Simulation summary

Formula, Space group, Functional, Theoretical band gap [eV]
WB6C6N6, R-3, r²SCAN, 0.0